Calculated properties

r2SCAN+rVV10 run on orthorhombic Ca2ZnBi2 (Ibam) finished: ε″ (interband, 0.5 eV) = 2.3, ε″ (interband, 0.75 eV) = 1.3, ε″ (interband, 1 eV) = 1.3, ε″ (interband, 1.25 eV) = 1.7, ε″ (interband, 1.5 eV) = 4.3, ε″ (interband, 2 eV) = 14
r²SCAN run on tetragonal Pt9Cu2Zn (P4/mmm) finished: bandwidth of hyperbolic dispersion = 0.00 eV, interband ε2 averaged over 800–2500 nm = 61
r²SCAN run on tetragonal TiRh4Zn2Si (P4/mmm) finished: product of resistivity and electron mean free path along the least favourable axis = 23.6 ×10⁻¹⁶ Ω m²
r²SCAN run on TaNb2MoCo2 (Fmm2) finished: plasma energy ħω_p = 3.07 eV, rms electron group velocity at EF = 2.59 ×10⁵ m/s, product of electrical resistivity ρ and carrier mean free path λ = 14.4 ×10⁻¹⁶ Ω m², plasma frequency along the direction where it is lowest = 2.90 eV, maximum plasma frequency = 3.24 eV, resistivity scaling figure of merit ρλ for the best axis = 13.2 ×10⁻¹⁶ Ω m²
r²SCAN run on tetragonal BaAg2O2 (I4_1/amd) finished: B0 = 66 GPa
r2SCAN shifted to the HSE06 gap run on tetragonal Sr3In2O6 (I4/mmm) finished: refractive index n (λ → ∞) = 1.91, high-frequency dielectric constant ε∞ = 3.66, RI at 589 nm = 1.97, long-wavelength refractive-index anisotropy = 0.034, birefringence (λ = 589 nm) = 0.045, photon energy hν at the 1 per micron onset of direct absorption = 3.17 eV
r2SCAN+rVV10 run on tetragonal MgMn3Te4 (P-4m2) finished: electron band mass = 1.90 m_e
r2SCAN+rVV10 run on orthorhombic RbTlPdBr4 (Pmmm) finished: B0 = 16 GPa
r²SCAN run on monoclinic LaRh4O8 (C2/m) finished: average net Bader charge per La atom = 2.21 e, average net Bader charge per Rh atom = 1.41 e, average net Bader charge per O atom = -0.98 e
r²SCAN run on hexagonal BaPt3Al2 (P6/mmm) finished: modulus of rigidity = 61.0 GPa, modulus of elasticity in tension = 158 GPa, Poisson ratio (ν) = 0.29, mass density = 11.3 g/cm3, B = 127 GPa, universal anisotropy index A^U = 0.04
r²SCAN run on monoclinic Ti6CP2 (C2/m) finished: interband ε2 averaged over 800–2500 nm = 29
r2SCAN+rVV10 shifted to the HSE06 gap run on monoclinic SiSe2 (silicon diselenide) (P2_1/c) finished: photon energy hν at the 1 per micron onset of direct absorption = 3.49 eV, computed absorption onset energy minus bandgap = 0.24 eV, photon energy hν at the 10 per micron onset of direct absorption = 3.98 eV, coefficient of direct absorption for 589 nm light = 0.00 per μm, ideal solar cell efficiency for a 0.5 μm thick absorber with direct absorption only = 1.5 %